compound  symmetry  case  theory  remark  result
MgIn7 intermetallic  #225  substitutional cadmium impurity at the magnesium site (Cd(Mg)), 1 in 4  DFT-HSE06  doubtful  density of states within about 0.4 eV of the Fermi energy 0.477 states/eV per atom
Ba2HgSb2 (barium mercury antimonide)  #36  (100) facet, 9.7 Å film  vdW-DF-cx  -  ionization potential (IP) 3.35 eV